Simulation summary

When Al₄Pt₂W₂Nb (space group C222) is calculated with HSE (remark: doubtful: the average over energy may be far from the value at the Fermi level itself, and can even change the other way), the density of states within about 0.2 eV of the Fermi level is 0.439 states/eV per atom.

When T′-La2CuO4 (space group I4/mmm) is calculated with AM05, the density of states within about 0.2 eV of the Fermi level is 0.158 states/eV per atom.

When Co3Au7 (space group C2/m) is calculated with r²SCAN-L, the density of states within about 0.2 eV of the Fermi level is 0.558 states/eV per atom, the spin polarisation near the Fermi level is -51.98 % and the largest spin moment on one atom is 1.869 μB.

When InPd (space group P6/mmm) is calculated with GGA-PBEsol, the density of states within about 0.2 eV of the Fermi level is 0.405 states/eV per atom and the energy relative to the CsCl type structure is 27.04 meV/atom.

When TiHf₂Se₄Te₂ (space group C2/m) is calculated with r²SCAN+D3(BJ), the density of states within about 0.2 eV of the Fermi level is 0.224 states/eV per atom.

We ran DFT-LDA on CdTaI₄ (space group C2/m) (remark: doubtful: a missing or small moment may come from starting with too little spin, or none) and found that its density of states within about 0.2 eV of the Fermi level is 0.619 states/eV per atom.

We ran rSCAN on Zr₃Hf₂N₄ (space group P3̄m1) (remark: doubtful) and found that its density of states within about 0.2 eV of the Fermi level is 0.387 states/eV per atom.

We ran DFT-LDA on CaYSeS (space group R3m) and found that its density of states within about 0.2 eV of the Fermi level is 0.330 states/eV per atom and its mean Fermi velocity is 6.538 10⁵ m/s.

When Pd₃PtFe₂Re₄ (space group P4mm) (using the Re₄Fe₂PtNi₃ cell parameters) is calculated with GGA-PBEsol, the density of states within about 0.2 eV of the Fermi level is 0.967 states/eV per atom, the spin polarisation near the Fermi level is 6.33 % and the largest spin moment on one atom is 1.458 μB.

When Al₄Cu₂Rh (space group Cmmm) is calculated with GGA-PBEsol, the density of states within about 0.2 eV of the Fermi level is 0.244 states/eV per atom.

We ran vdW-DF on La₄Si₂O (space group I4/mmm) and found that its density of states within about 0.2 eV of the Fermi level is 1.007 states/eV per atom.

When BiZn₂CdSb (space group P3̄m1) (-1.5% biaxial strain in (0001), no Poisson relaxation) is calculated with GGA-PBEsol, the density of states within about 0.2 eV of the Fermi level is 0.341 states/eV per atom, the energy relative to the unstrained cell is 4.832 meV/atom and the mean in-plane stress, positive in tension is -1.988 GPa.

We ran r²SCAN on V2CrRuN4 (space group P3m1) (-2.4% uniaxial strain along [1-100]) and found that its density of states within about 0.2 eV of the Fermi level is 0.579 states/eV per atom, its energy relative to the unstrained cell is 7.993 meV/atom and its uniaxial stress, positive in tension is -12.19 GPa.

We ran HSE on In₆Mg₂N (space group Fm3̄m) (remark: doubtful) and found that its density of states within about 0.2 eV of the Fermi level is 0.262 states/eV per atom.

We ran DFT-LDA on Au2Cu3NiIn2 (space group Amm2) and found that its density of states within about 0.2 eV of the Fermi level is 0.376 states/eV per atom.

We ran MS1 on Pt4NiCuGa2 (space group P4/mmm) and found that its density of states within about 0.2 eV of the Fermi level is 0.560 states/eV per atom.